Simulation summary

ZnAl3ZrN5 (P21) / a fit to the RPA's screening (on r2SCAN's bands) / inverse range of the screening 1.38 Å⁻¹
CsNaCaI3Br (Pmc21) / a fit to the RPA's screening (on r2SCAN's bands) / inverse range of the screening 1.15 Å⁻¹
SrCa(O2)2 (C2/m) / a fit to the RPA's screening (on r2SCAN's bands) / inverse range of the screening 1.47 Å⁻¹
MgSiN2 (P41212) / a fit to the RPA's screening (on r2SCAN's bands) / inverse range of the screening 1.39 Å⁻¹
HfSnO4 (Pmn21) / a fit to the RPA's screening (on r2SCAN's bands) / inverse range of the screening 1.45 Å⁻¹
alpha-Al2S3 (P61) / a fit to the RPA's screening (on r2SCAN's bands) / inverse range of the screening 1.23 Å⁻¹
Li2SrPbV2O8 (Pc) / a fit to the RPA's screening (on r2SCAN's bands) / inverse range of the screening 1.31 Å⁻¹
epsilon-Bi2O3 (Pccn) / a fit to the RPA's screening (on r2SCAN's bands) / inverse range of the screening 1.28 Å⁻¹
AlHSe (P42/mmc) / a fit to the RPA's screening (on r2SCAN's bands) / inverse range of the screening 1.24 Å⁻¹
SiC (Pmn21) / a fit to the RPA's screening (on r2SCAN's bands) / inverse range of the screening 1.42 Å⁻¹
CsCuAl2Te4 (Ama2) / a fit to the RPA's screening (on r2SCAN's bands) / inverse range of the screening 1.14 Å⁻¹
AgBr (P4/nmm) / a fit to the RPA's screening (on r2SCAN's bands) / inverse range of the screening 1.31 Å⁻¹